Calculated properties

## Al1 Au1 Cl4 (C2/m, no. 12), at a pressure of 3 GPa
PBE+D3(BJ) results
remark: doubtful
hole effective mass (harmonic mean over directions): 2.496 m_0

## Ge1 Hf1 O6 Si1 (P2, no. 3)
DFT-PBEsol results
remark: doubtful
hole effective mass (harmonic mean over directions): 2.574 m_0